DFT results

[r2SCAN+rVV10] Sr₂P₇I (space group P2₁3): distance to the convex hull = 0.0 meV per atom, cohesive energy per atom = 3.83 eV/atom, volumetric mass density = 3.50 g cm⁻³, heat of formation with spin-orbit effects included = -0.809 eV/atom
[r2SCAN+U] Ni₇UO₁₆B₄ (space group Pnnm): electron DOS effective mass = 12 mₑ, conduction-band effective DOS at 300 K = 1e+21 cm⁻³, energy offset of the next same-spin conduction band = 0.07 eV, effective hole mass = 9.1 mₑ, hole density-of-states effective mass = 7.8 mₑ, effective DOS N_v (T = 300 K) = 5.5e+20 cm⁻³
[r²SCAN] Ru2HfGe (space group Fm-3m): reflectance at a wavelength of 450 nm = 45 %, reflectance at a wavelength of 550 nm = 52 %, reflectance at a wavelength of 633 nm = 51 %, reflectance at a wavelength of 650 nm = 51 %
[r2SCAN+rVV10 shifted to the HSE06 gap] (H3O)2UF6 (space group C2/m): long-wavelength index of refraction = 1.44, optical permittivity ε_opt = 2.09, RI at 589 nm = 1.45, birefringence Δn at long wavelengths = 0.061, 589 nm birefringence = 0.062, V-number = 80
[r2SCAN+U] BiMn2PtO8 (space group Cmmm): Mn spin moment magnitude (with SOC) = 3.07 Bohr magnetons, net spin moment with SOC = 7.00 μB per formula unit
[r2SCAN+SOC] CrWZr (space group Imma): orbital magnetic moment of chromium with spins along c = -0.043 Bohr magnetons, Cr orbital moment for magnetization along the b axis = -0.062 Bohr magnetons
[r²SCAN] Fe₁₀HfY (space group Pmmm): electric field gradient V_zz at Y = 7.26 ×10²¹ V/m², electric field gradient asymmetry η at the yttrium nucleus = 0.01, electric field gradient V_zz at Hf = 25.9 ×10²¹ V/m², electric field gradient asymmetry η at the hafnium nucleus = 0.11, magnitude of C_Q(Hf) = 2114 MHz, position of the highest-frequency peak in the hafnium NQR spectrum = 452 MHz
[r²SCAN] ScNiAl3 (space group Pnma): DOS(E_F) = 0.45 per eV per atom
[r²SCAN] Zn₈Pd₃Ba₃ (space group Immm): E_form = -0.37 eV/atom
[r2SCAN+rVV10] Ga₃Se₄ (space group P4̄3m): volume = 25.3 A^3/atom
[r2SCAN+rVV10] SnCd₃Br₈ (space group R3̄m): valence-band separation E_v1 − E_v2 = 1.23 eV
[r²SCAN] AlZnCo₂ (space group Fm3̄m): Im ε_inter at ħω = 3 eV = 8.8, Im ε_inter at ħω = 5 eV = 15